Relaxed structures from a DFT study of Co substituting for Ni at the (011) twin boundary in MnP-type NiSi

They can include metastable forms and reference structures, such as a clean host or a free molecule. Learned potentials proposed many of the starting structures, and made any amorphous part.

A bicrystal and its third vector (CoNi79Si80), relaxed in r2SCAN:
160
Lattice="5.111 6.4961 -0.0001 -5.111 6.4961 0.0004 -0.0015 0.0007 28.702" pbc="T T T"
Ni 1.277 2.082 0
Ni -1.278 2.732 0
Ni -1.278 5.33 0.001
Ni 3.833 5.33 0
Ni -3.833 5.98 0.001
Ni 1.277 5.98 0
Ni 1.278 8.578 0.001
Ni -1.278 9.226 0.001
Si -0.402 0.759 0.95
Si 0.402 4.008 0.949
Si 0.4 10.503 0.95
Si -0.402 7.256 0.951
Si -2.845 5.536 1.959
Si 2.266 5.536 1.959
Si -2.266 8.785 1.96
Si 2.844 8.784 1.959
Ni -1.218 4.207 2.682
Ni -3.893 7.455 2.683
Ni 1.218 7.455 2.682
Ni -1.218 10.705 2.685
Ni 1.315 3.66 3.068
Ni -1.316 6.907 3.07
Ni 3.795 6.907 3.069
Ni 1.315 10.156 3.068
Si -0.347 2.34 3.84
Si 0.346 5.588 3.842
Si -0.347 8.836 3.841
Si 0.347 12.085 3.841
Si -2.188 3.993 4.787
Si 2.922 3.993 4.787
Si -2.924 7.241 4.787
Si 2.187 7.24 4.787
Ni 1.24 2.694 5.583
Ni -1.242 5.942 5.586
Ni 3.869 5.941 5.584
Ni 1.241 9.19 5.583
Ni -1.318 2.108 5.925
Ni -3.794 5.357 5.927
Ni 1.316 5.356 5.926
Ni -1.318 8.605 5.926
Si 0.361 0.808 6.696
Si -0.362 4.055 6.699
Si 0.362 7.305 6.698
Si -0.361 10.551 6.699
Si -2.191 5.687 7.667
Si 2.918 5.688 7.665
Si -2.92 8.938 7.665
Si 2.192 8.936 7.664
Ni 1.237 4.389 8.441
Ni -1.241 7.635 8.44
Ni 3.873 7.636 8.436
Ni 1.24 10.884 8.441
Ni -1.315 3.8 8.778
Ni 1.312 7.049 8.777
Ni -3.797 7.05 8.776
Ni -1.314 10.295 8.777
Si 0.368 2.502 9.577
Si -0.372 5.751 9.585
Si 0.369 8.998 9.575
Si -0.368 12.248 9.572
Si 2.214 4.149 10.52
Si -2.897 4.154 10.526
Si -2.213 7.399 10.524
Si 2.902 7.401 10.519
Ni -1.241 2.833 11.292
Ni -3.873 6.076 11.294
Ni 1.242 6.078 11.284
Ni -1.238 9.323 11.293
Ni 1.34 2.284 11.682
Ni -1.338 5.545 11.701
Ni 3.777 5.53 11.67
Ni 1.334 8.777 11.678
Si -0.29 0.954 12.397
Si 0.288 4.203 12.397
Si -0.283 7.448 12.423
Si 0.288 10.697 12.402
Si -2.955 5.729 13.425
Si 2.165 5.715 13.396
Si -2.144 8.935 13.418
Si 2.954 8.971 13.408
Ni 1.288 3.745 14.343
Ni 1.282 7.642 14.337
Ni -1.28 4.39 14.351
Co -1.28 6.983 14.352
Ni 3.831 6.992 14.352
Ni -3.841 7.642 14.367
Ni 1.263 10.241 14.36
Ni -1.28 10.884 14.352
Si -0.403 2.475 15.295
Si 0.395 5.73 15.278
Si -0.415 8.935 15.286
Si 0.386 12.211 15.307
Si -2.848 4.204 16.307
Si 2.263 4.202 16.301
Si -2.277 7.449 16.28
Si 2.841 7.451 16.306
Ni 1.217 2.282 17.024
Ni -1.222 5.545 17.002
Ni 3.886 5.531 17.033
Ni 1.212 8.781 17.02
Ni -1.319 2.833 17.411
Ni -3.802 6.079 17.419
Ni 1.314 6.077 17.409
Ni -1.321 9.324 17.411
Si -0.35 0.905 18.184
Si 0.338 4.155 18.177
Si -0.346 7.399 18.18
Si 0.338 10.646 18.183
Si -2.187 5.752 19.119
Si 2.919 5.752 19.132
Si -2.929 8.999 19.129
Si 2.184 9 19.125
Ni -1.245 3.802 19.926
Ni -3.872 7.05 19.927
Ni 1.237 7.051 19.927
Ni -1.246 10.296 19.926
Ni 1.312 4.389 20.262
Ni -1.319 7.636 20.264
Ni 3.79 7.637 20.267
Ni 1.314 10.886 20.262
Si 0.36 2.441 21.039
Si -0.368 5.688 21.036
Si 0.361 8.939 21.038
Si -0.366 12.185 21.039
Si -2.197 4.056 22.005
Si 2.912 4.056 22.004
Si -2.921 7.306 22.005
Si 2.19 7.305 22.007
Ni -1.242 2.109 22.778
Ni -3.875 5.358 22.776
Ni 1.234 5.358 22.776
Ni -1.242 8.606 22.777
Ni 1.311 2.695 23.12
Ni -1.318 5.943 23.117
Ni 3.793 5.942 23.119
Ni 1.311 9.191 23.12
Si 0.364 0.745 23.916
Si -0.371 3.994 23.916
Si 0.364 7.242 23.916
Si -0.37 10.49 23.916
Si -2.905 5.589 24.861
Si 2.205 5.59 24.861
Si -2.213 8.838 24.862
Si 2.899 8.838 24.863
Ni 1.237 3.661 25.634
Ni -1.243 6.909 25.633
Ni 3.868 6.909 25.634
Ni 1.236 10.157 25.635
Ni -1.341 4.209 26.021
Ni -3.777 7.456 26.021
Ni 1.334 7.457 26.02
Ni -1.341 10.706 26.019
Si -0.292 2.289 26.744
Si 0.285 5.538 26.744
Si -0.293 8.786 26.743
Si 0.286 12.033 26.744
Si -2.961 4.009 27.754
Si 2.151 4.009 27.753
Si -2.157 7.257 27.753
Si 2.953 7.257 27.753

A bicrystal and its third vector (CoNi39Si40), relaxed in r2SCAN:
80
Lattice="5.111 0 -0.0004 0 6.4961 0.0014 -0.0024 0.0061 28.6835" pbc="T T T"
Ni 1.278 2.088 -0.001
Ni 3.834 2.734 -0.001
Ni 3.835 5.335 0
Ni 1.279 5.984 0.002
Si 4.711 0.764 0.949
Si 0.401 4.011 0.949
Si 2.845 2.291 1.96
Si 2.268 5.538 1.96
Ni 1.219 0.961 2.683
Ni 3.894 4.21 2.686
Ni 3.796 0.413 3.068
Ni 1.315 3.662 3.067
Si 4.764 2.342 3.84
Si 0.347 5.59 3.842
Si 2.188 0.746 4.787
Si 2.922 3.996 4.788
Ni 1.24 2.697 5.582
Ni 3.87 5.944 5.587
Ni 3.793 2.112 5.925
Ni 1.317 5.36 5.928
Si 0.361 0.812 6.695
Si 4.751 4.057 6.698
Si 2.189 2.445 7.665
Si 2.92 5.689 7.669
Ni 3.87 1.142 8.437
Ni 1.239 4.393 8.444
Ni 1.313 0.557 8.773
Ni 3.797 3.801 8.775
Si 0.369 2.505 9.576
Si 4.739 5.755 9.579
Si 2.899 0.906 10.521
Si 2.219 4.153 10.524
Ni 3.873 2.829 11.293
Ni 1.24 6.077 11.285
Ni 1.337 2.283 11.679
Ni 3.778 5.545 11.689
Si 4.828 0.952 12.42
Si 0.289 4.203 12.397
Si 2.965 2.436 13.416
Si 2.169 5.717 13.411
Co 3.83 0.478 14.346
Ni 1.276 1.136 14.343
Ni 1.276 3.737 14.345
Ni 3.832 4.376 14.34
Si 4.697 2.438 15.272
Si 0.382 5.718 15.276
Si 2.835 0.96 16.27
Si 2.265 4.21 16.289
Ni 1.215 2.291 17.007
Ni 3.885 5.552 16.998
Ni 3.791 2.837 17.396
Ni 1.312 6.084 17.401
Si 4.765 0.914 18.166
Si 0.333 4.162 18.162
Si 2.183 2.518 19.111
Si 2.924 5.767 19.108
Ni 1.24 0.57 19.913
Ni 3.866 3.814 19.912
Ni 3.792 1.156 20.25
Ni 1.313 4.408 20.242
Si 0.363 2.458 21.019
Si 4.744 5.703 21.018
Si 2.19 0.829 21.991
Si 2.912 4.075 21.988
Ni 3.87 2.129 22.759
Ni 1.236 5.378 22.758
Ni 1.312 2.715 23.101
Ni 3.793 5.963 23.099
Si 0.364 0.765 23.899
Si 4.741 4.014 23.898
Si 2.898 2.359 24.844
Si 2.205 5.608 24.844
Ni 3.867 0.43 25.617
Ni 1.237 3.679 25.618
Ni 1.334 0.978 26.002
Ni 3.77 4.227 25.999
Si 4.818 2.307 26.723
Si 0.285 5.554 26.726
Si 2.953 0.776 27.735
Si 2.151 4.025 27.736
